Calculated properties

## HfCp2Me2 adsorbed on amorphous SiO2 with 4.1 Si-CH3 per nm², coverage 0.69 per nm², intact
r²SCAN+rVV10 results
remark: one small patch, and a learned potential made the glass
shortest nonbonded distance from adsorbate H to surface O: 2.36 Å